## SrZrSe3 (Pnma)
r²SCAN results
lattice thermal conductivity along the most conductive direction at room temperature (BTE, r2SCAN): 2.47 W m-1 K-1

## CuGaGeS4 (I-4, tetragonal)
ensemble Monte Carlo (on r2SCAN's valleys corrected by HSE06) results
drop in electron drift velocity from its peak to its value at twice the peak field: 11 %
electron vd,max: 0.766 10⁷ cm/s
applied field needed to bring electrons to 90% of their highest drift velocity: 83 kV/cm
electron mobility parallel to the electric field (Monte Carlo): 160 cm²/Vs
average carrier energy for electrons under a 100 kV/cm applied field: 0.084 eV
electron ⟨v⟩ over the first 50 nm travelled at F = 100 kV/cm: 0.72 10⁷ cm/s